Li2As (P-62c) | DFT-r2SCAN | average Bader volume of Li: 3.7 Å3 | average Bader volume of As: 39.3 Å3